First-principles data

When MgBe2Zn3Te6 in P3m1 is calculated with DFT-r2SCAN, the direction-averaged hole mass mh (harmonic mean) is 0.358 m₀. When In6GaAlN8 in P3m1 (+2.4% biaxial strain in the (0001) plane, other dimensions held) is calculated with GFN1-xTB (tight binding), the strain energy is 10.34 meV atom⁻¹ and the mean in-plane stress (negative in compression) is 4.096 GPa. When Mn4N in Pm-3m (+1.6% uniaxial strain along [111], other dimensions held) is calculated with PBEsol+DMFT, the calculated energy gap is 0.0 eV. We ran DFT-r2SCAN on YTaN2 in P3m1 (P3m1 order with 12% unlike pairs) and found that its average volume per atom is 12 A^3/atom. We ran DFT-PBEsol on MgNi2O3 in Immm (remark: not the ground state) and found that its average volume per atom is 9 A^3/atom. When Ag2NiAu in P4/mmm (at 6 GPa) is calculated with TPSS, the average volume per atom is 15 A^3/atom. When WTa5Al2 in P-4m2 is calculated with EAM (force field), the compression modulus is 171 GPa. We ran HSEsol on Ca2Ga2O5 in Ima2 and found that its calculated energy gap is 3.9 eV. When V7Ir in I4/mmm is calculated with MACE-MPA-0 (machine-learned potential), the lowest optical phonon frequency at Γ (imaginary shown as negative) is 124.4 cm^-1. When CrMn3Ni2 in Amm2 (+2.4% biaxial strain in the (001) plane) is calculated with PET-OMAD-S (machine-learned potential), the average volume per atom is 11 A^3/atom. We ran DFT-r2SCAN on Lu2Pb2O7 in Fd-3m and found that its theoretical density is 9.826 g/cc, its avg. NN distance rNN is 2.192 angstrom, its lattice parameter a is 10.58 angstrom and its ⟨d⟩ from the Pb site to its 6 NNs is 2.154 angstrom. We ran DD-r2SCANH on PbZn4S3Se2 in I-4m2 and found that its calculated energy gap is 1.8 eV. When CsRb4CuSb2 in R-3m (+2.25% shear strain between [0001] and [1-100]) is calculated with DFT-HSE06, the calculated Eg^dir is 1.630 eV, the strain energy is -0.618 meV atom⁻¹ and the shear stress component is 0.037 GPa. When ZrTiSn2Se2 in P4mm is calculated with DFT-PBEsol (remark: without LO-TO splitting), the top zone-centre optical mode is 266 cm^-1. We ran DFT-r2SCAN on CrGa in P21 (on the lattice of CrSn) and found that its net magnetic moment μ is 0.0 μB per atom. When Rb2TeSeS4 in P1 (+2.4% uniaxial strain along [001], other dimensions held) is calculated with DFT-HSE06, the calculated Eg^dir is 1.977 eV, the strain energy is 1.147 meV atom⁻¹ and the tension-positive uniaxial stress is 0.428 GPa. When D03 Mn3Ga (+3% biaxial strain in the (111) plane) is calculated with PBEsol+DMFT, the maximum long-time d-shell magnetic moment in the paramagnetic phase is 2.485 μ_B and the max. instantaneous d moment is 2.951 μ_B. We ran DFT-PBEsol on Hg3SnSe3Te in Amm2 and found that its lowest optical phonon frequency at Γ (imaginary shown as negative) is 28.52 cm^-1. We ran SevenNet-0 (machine-learned potential) on MgBeHg4Se6 in P3m1 and found that its formation energy per atom is -0.4 eV/atom. We ran LDA+SOC on MgIr2CoC in P4/mmm and found that its density of states N(E) averaged over approximately EF ± 0.2 eV is 0.705 states/eV per atom, its maximum atom-resolved spin moment is 0.419 μ_B and its max. abs. orbital moment on a single atom is 0.002 μ_B. When Pb4SnS3Se2 in I4/mmm (+3.6% biaxial strain in the (110) plane) is calculated with DFT-PBEsol, the strain energy is 27.58 meV atom⁻¹ and the mean in-plane stress (negative in compression) is 4.180 GPa. We ran DFT (LDA) on SiO2 in P6322 (-2.4% uniaxial strain along [11-20], other dimensions held) (remark: doubtful: the cells may differ in a second way, such as a distortion that only some of them made, so their differences needn't come from the stated change) and found that its direction-averaged hole mass mh (harmonic mean) is 1.921 m₀. We ran DFT-PBEsol on Ca2NCl in R-3m (+3% shear strain between [1-100] and [11-20]) (remark: without LO-TO splitting) and found that its top zone-centre optical mode is 434 cm^-1. We ran DFT-HSE06 on ScTi2B6 in P6/mmm and found that its lowest optical phonon frequency at Γ (imaginary shown as negative) is 283.5 cm^-1. We ran DFT-HSE06 on SrHfTeO6 in P312 and found that its electron band mass is 0.52 m₀. We ran HSE03 on Ca6In2O in Fm-3m (+2% biaxial strain in the (110) plane) and found that its density of states N(E) averaged over approximately EF ± 0.2 eV is 0.917 states/eV per atom, its strain energy is 5.208 meV atom⁻¹ and its mean in-plane stress (negative in compression) is 1.456 GPa. When Cd7ZnSeTe7 in R3m is calculated with DFT-PBEsol, the calculated energy gap is 0.4 eV. When YB6 in Pm-3m (-1% biaxial strain in the (110) plane) is calculated with DFT-r2SCAN, the theoretical density is 3.776 g/cc, the avg. NN distance rNN is 1.812 angstrom, the shortest B nearest-neighbour distance is 1.609 angstrom, the longest B–neighbour distance in the first coordination sphere is 1.743 angstrom and the (110) out-of-plane strain is 0.827 %. As measured, unstrained YB6 (Pm-3m) has a density of 3.695 g/cm³ (X-ray density, nominal MB6, X-ray lattice constants). When CaI2 in Pnma is calculated with DFT-r2SCAN, the calculated energy gap is 4.1 eV. Experiment gives CaI2 (P-3m1) a band gap of 6.0 eV. We ran DFT-PBEsol on BaAl2NbO6 in I-42m and found that its formation energy per atom is -2.6 eV/atom. When Pt8Cu in I4/mmm is calculated with HSE12, the calculated energy gap is 0.0 eV. We ran PET-OMAD-S+D3(BJ) (machine-learned potential) on In2GaAlAs4 in R3m and found that its average volume per atom is 25 A^3/atom.